DFT results

CsH3 in No. 160, start: HSE06 | derived from G0W0@HSE06 | band gap increase from HSE06 to G0W0: 1.63 eV
Th2IBrCl6 in No. 5, start: HSE06 | derived from G0W0@HSE06 | band gap increase from HSE06 to G0W0: 1.62 eV
Cs2PbCl2F4 in No. 139 | derived from G0W0@HSE06 | band gap increase from HSE06 to G0W0: 1.94 eV
beta-thorium tetrachloride, start: HSE06 | derived from G0W0@HSE06 | band gap increase from HSE06 to G0W0: 1.71 eV
strontium hydride iodide in No. 129, start: HSE06 | derived from G0W0@HSE06 | band gap increase from HSE06 to G0W0: 1.32 eV
rubidium peroxide in No. 171, start: HSE06 | derived from G0W0@HSE06 | band gap increase from HSE06 to G0W0: 1.62 eV
LaMoO4Cl in Pc, start: HSE06 | derived from G0W0@HSE06 | band gap increase from HSE06 to G0W0: 1.53 eV
orthorhombic dicalcium silicide, start: HSE06 | derived from G0W0@HSE06 | band gap increase from HSE06 to G0W0: 0.25 eV